Calculated properties

| Crystal | Symmetry | Case | Method | Calculated min. direct gap [eV] |
|---|---|---|---|---|
| triclinic Mg<sub>4</sub>ZnSSe<sub>4</sub> | P1, triclinic | -3% uniaxial strain along [001], other dimensions held | DD-RSH-CAM | 4.155 |